Formula	Space group	Case	Functional	Remark	Migration barrier [eV]
Ru2Si	Pnma	jump of one host Si atom into a neighboring Si vacancy, 3.47 Å jump with fractional vector -0.5, 0, -0.3	RPBE	not checked against measurements	2.94
ScAl	Pm-3m, #221	jump of one matrix aluminum atom into an adjacent vacant aluminum site, hop length 3.37 Å, hop vector (1, 0, 0) in units of the lattice vectors a, b, c	RPBE	not checked against measurements; may depend on the cell's size; the crystal distorts easily, so it may depend on the cell	2.38